{"formula": "Hf0.5Zr0.5O2:Gd (Pca2₁, 6.25% cation-site substitution, 1.56% of O sites vacant for charge balance)", "case": "(001) film at -1% biaxial strain, one quasi-random Hf15Zr15Gd2O63 cell, single domain, axis 1 the long one and 3 along the polarization as counted from fluorite", "xc": "PBEsol", "remark": "not checked against measurements", "piezoelectric coefficient e33 [C m⁻²]": -1.15, "piezoelectric coefficient e31 [C m⁻²]": -0.89, "piezoelectric coefficient e32 [C m⁻²]": -1.54, "piezoelectric coefficient e15 [C m⁻²]": -0.08, "piezoelectric coefficient e24 [C m⁻²]": 0.77}
{"formula": "wurtzite GaN with Zn on 4.17% of the cation sites and Nb on 2.08% of the cation sites", "case": "stress-free, one quasi-random Ga45Zn2NbN48 cell, single domain", "xc": "HSE06", "remark": "not checked against measurements", "piezoelectric coefficient e33 [C m⁻²]": 0.79, "piezoelectric coefficient e31 [C m⁻²]": -0.40, "piezoelectric coefficient e15 [C m⁻²]": -0.28, "effective e31 of a clamped film [C m⁻²]": -0.61}
{"formula": "yttrium-doped wurtzite GaN (8.33% of cation sites)", "case": "(0001) film at -3% biaxial strain, one quasi-random Ga44Y4N48 cell, single domain", "xc": "r2SCAN", "remark": "not checked against measurements", "piezoelectric coefficient e33 [C m⁻²]": 0.54, "piezoelectric coefficient e31 [C m⁻²]": -0.71, "piezoelectric coefficient e15 [C m⁻²]": -0.50, "effective e31 of a clamped film [C m⁻²]": -0.88}
{"formula": "O-substituted wurtzite Al0.75Sc0.25N (anion-site fraction 6.25%) with compensating cation vacancies (cation-site fraction 2.08%)", "case": "(0001) film at +3% biaxial strain, one quasi-random Al35Sc12N45O3 cell, single domain", "xc": "r2SCAN", "remark": "not checked against measurements", "piezoelectric coefficient e33 [C m⁻²]": 2.78, "piezoelectric coefficient e31 [C m⁻²]": -0.49, "piezoelectric coefficient e15 [C m⁻²]": -0.07, "effective e31 of a clamped film [C m⁻²]": -2.22}
{"formula": "Hf0.5Zr0.5O2:Sc (Pca2₁, 12.5% cation-site substitution, 3.12% of O sites vacant for charge balance)", "case": "(111) film at 0% biaxial strain, one quasi-random Hf14Zr14Sc4O62 cell, single domain, axis 1 the long one and 3 along the polarization as counted from fluorite", "xc": "r2SCAN", "remark": "not checked against measurements; functionals disagree widely", "piezoelectric coefficient e33 [C m⁻²]": -0.37}
{"formula": "(Ca, Ge)-codoped w-AlN with Ca on 8.33% and Ge on 8.33% of cation sites", "case": "stress-free, one quasi-random Al40Ca4Ge4N48 cell, single domain", "xc": "r2SCAN", "remark": "not checked against measurements", "piezoelectric coefficient e33 [C m⁻²]": 1.38, "piezoelectric coefficient e31 [C m⁻²]": -0.52, "piezoelectric coefficient e15 [C m⁻²]": -0.35, "effective e31 of a clamped film [C m⁻²]": -0.96}
{"formula": "(Zn, Mo)-codoped w-AlN with Zn on 6.25% and Mo on 2.08% of cation sites", "case": "stress-free, one quasi-random Al44Zn3MoN48 cell, single domain", "xc": "LDA", "remark": "not checked against measurements", "piezoelectric coefficient e33 [C m⁻²]": 1.73, "piezoelectric coefficient e31 [C m⁻²]": -0.67, "piezoelectric coefficient e15 [C m⁻²]": -0.34, "effective e31 of a clamped film [C m⁻²]": -1.25}
{"formula": "wurtzite-type Al0.75Sc0.25N containing Hf at 6.25% of cation sites and charge-balancing cation vacancies at 2.08% of cation sites", "case": "(0001) film at +2% biaxial strain, one quasi-random Al32Sc12Hf3N48 cell, single domain", "xc": "r2SCAN+rVV10", "remark": "not checked against measurements; functionals disagree widely", "piezoelectric coefficient e33 [C m⁻²]": 3.34}
{"formula": "boron-doped wurtzite AlN (16.7% of cation sites)", "case": "(0001) film at -2% biaxial strain, one quasi-random Al40B8N48 cell, single domain", "xc": "r2SCAN+rVV10", "remark": "not checked against measurements; linear only in small strains; functionals disagree widely", "piezoelectric coefficient e33 [C m⁻²]": -0.86}
{"formula": "Pca21-phase Hf0.5Zr0.5O2 doped with 12.5% La and 6.25% Si (cation-site basis) and containing 3.12% compensating O vacancies (O-site basis)", "case": "stress-free, one quasi-random Hf13Zr13La4Si2O62 cell, single domain, axis 1 the long one and 3 along the polarization as counted from fluorite", "xc": "HSE06", "remark": "not checked against measurements; the polar phase is strongly distorted; functionals disagree widely", "piezoelectric coefficient e33 [C m⁻²]": 0.56}
{"formula": "(Mg, Sn)-codoped w-AlN with Mg on 16.7% and Sn on 16.7% of cation sites", "case": "stress-free, one quasi-random Al32Mg8Sn8N48 cell, single domain", "xc": "LDA", "remark": "not checked against measurements", "piezoelectric coefficient e33 [C m⁻²]": 1.65, "piezoelectric coefficient e31 [C m⁻²]": -0.69, "piezoelectric coefficient e15 [C m⁻²]": -0.41, "effective e31 of a clamped film [C m⁻²]": -1.26}
{"formula": "Pca21-phase HfO2 doped with 6.25% Y and 3.12% Si (cation-site basis) and containing 1.56% compensating O vacancies (O-site basis)", "case": "stress-free, one quasi-random Hf29Y2SiO63 cell, single domain, axis 1 the long one and 3 along the polarization as counted from fluorite", "xc": "r2SCAN", "remark": "not checked against measurements", "piezoelectric coefficient e33 [C m⁻²]": -0.83, "piezoelectric coefficient e31 [C m⁻²]": -1.18, "piezoelectric coefficient e32 [C m⁻²]": -1.01, "piezoelectric coefficient e15 [C m⁻²]": -0.08, "piezoelectric coefficient e24 [C m⁻²]": 0.63}